DFT results

low-density amorphous InGaZnO$_4$ (4.75 g/cm³), O atom (bonded to 3 In and 1 Zn; 3.66 Å from the defect) at an O vacancy holding two H (charge +2; as one H on metal and a hydroxyl; the missing O was bonded to 1 In, 1 Ga and 1 Zn; nearest metals Ga at 1.8 Å, In at 2.1 Å, Zn at 2.6 Å, Ga at 3.1 Å and Zn at 3.8 Å) by LAK on r²SCAN geometries (remark: such values missed their lab check; a learned potential made the glass; the sign means little, as η is near 1) -> ¹⁷O quadrupolar coupling constant C_Q 2.44 MHz